{"compound": "Sr2CaPBi", "space_group": "P4/mmm, tetragonal", "method": "PET-MAD-S 1.6 (machine-learned potential)", "volume [Å³ per atom]": 36.0}
{"compound": "CCl2F3I", "space_group": "Cmce, orthorhombic", "system": "-1.2% uniaxial strain along [001]", "method": "r2SCAN+D3(BJ)", "remark": "doubtful", "mean electron mass [electron masses]": 3.69}